Simulation summary

1. CrFe3As3 (P21/m): r²SCAN+rVV10 ΔEf -0.1 eV/atom
2. In₂CuLiTe₄ (I4̄, No. 82), reaction: uptake_O2: the RPA on a reaction (on r²SCAN's orbitals) exothermicity of O₂ uptake (RPA) 4.89 eV per molecule
3. CuTlF₃ (I4/mcm, No. 140): DFT (r2SCAN) maximum on-site magnetic moment 0.72 Bohr magnetons, μ0M 0.00 T, E(lowest non-FM order) − E(FM) -60 meV per magnetic atom
4. Al₂Mn₃CrB₄ (Pmm2, No. 25): DFT (PBEsol) crystallographic density Dx 5.84 g/cm³, energy relative to the most stable decomposition products 6 meV/atom, DOS at EF 0.48 per eV per atom
5. Sr3AuPO2 (Pmm2): DFT (r2SCAN) (remark: the magnetic order is undecided) maximum on-site magnetic moment 0.02 Bohr magnetons, μ0M 0.01 T, absolute DOS spin polarization at EF 35 %
6. H₆B₈O₁₅ (Aem2, No. 39): r²SCAN+rVV10 mean atomic volume 7 Å³ per atom
7. HfCu₄O₄ (P2₁/c, No. 14): DFT (r2SCAN) magnetization M 0.0 μB/atom
8. ordered LaSb₀.₈P₀.₂ (I4/mmm, No. 139): r²SCAN+rVV10 ΔEf -1.2 eV/atom
9. Ge5Se4S (Pnma): r²SCAN+rVV10 crystallographic density Dx 5.17 g/cm³, energy relative to the most stable decomposition products 48 meV/atom, cohesion energy 3.62 eV/atom
10. Zr₃CO₄ (Cmcm, No. 63): r²SCAN+rVV10 crystallographic density Dx 5.05 g/cm³, energy relative to the most stable decomposition products 152 meV/atom, cohesion energy 7.59 eV/atom
11. PaCoO₄ (I4₁/amd, No. 141): DFT (r2SCAN) maximum on-site magnetic moment 2.75 Bohr magnetons, μ0M 0.00 T, E(lowest non-FM order) − E(FM) -32.8 meV per magnetic atom
12. Hf₃C₂N (P3̄m1, No. 164), (011̄3)-oriented surface: DFT (r2SCAN) WF 3.4 eV
13. RuXeF₇ (P2₁/c, No. 14): hybrid DFT (HSE06) calculated electronic band gap 3.5 eV
14. half-Heusler NiVSb: DFT (r2SCAN) maximum on-site magnetic moment 1.91 Bohr magnetons, μ0M 0.46 T, absolute DOS spin polarization at EF 100 %, E(lowest non-FM order) − E(FM) 41 meV per magnetic atom
15. FeB₂ (Pnma, No. 62): DFT (r2SCAN) crystallographic density Dx 6.06 g/cm³, energy relative to the most stable decomposition products 40 meV/atom, cohesion energy 5.82 eV/atom
16. δ-MoN (P63mc): DFT (r2SCAN) crystallographic density Dx 9.09 g/cm³, cohesion energy 5.72 eV/atom, DOS at EF 0.34 per eV per atom [lab value: MoN (hexagonal): density 9.18 g/cm³ (theoretical (full) density)]
17. MgW2MoN6 (R3m): DFT (PBEsol) crystallographic density Dx 10.04 g/cm³, energy relative to the most stable decomposition products 2 meV/atom
18. ZnNaAsO₄ (P6₃, No. 173), (101̄0)-oriented surface: DFT (r2SCAN) E_surf 0.8 J m-2
19. Mn₂Nb₄Ge (P6/mmm, No. 191), double counting: fixed, bands: r2scan, kelvin: 600: r²SCAN+DMFT at 600 K with a fixed double counting smaller of the magnetic-ion shares of the valence and conduction band edge states in DMFT, taken as 0 when no gap exists or a wide band sets it 0.00 %
20. CuSiO₃ (Pnma, No. 62): r²SCAN+U+rVV10 maximum on-site magnetic moment 0.72 Bohr magnetons, μ0M 0.00 T, E(lowest non-FM order) − E(FM) -16 meV per magnetic atom
21. RuAl₂O₆ (P3̄1m, No. 162): DFT (r2SCAN) ΔEf -2.2 eV/atom
22. ZnSn2Sb2 (I41/amd): r²SCAN+rVV10 shear modulus 25 GPa, modulus of elasticity 65 GPa
23. VSr₂O₄F (C2/c, No. 15): DFT (r2SCAN) crystallographic density Dx 4.11 g/cm³, energy relative to the most stable decomposition products 46 meV/atom, cohesion energy 5.87 eV/atom
24. CrNdS₃ (Pnma, No. 62): hybrid DFT (HSE06) (remark: 4f levels left out) calculated direct band gap 1.01 eV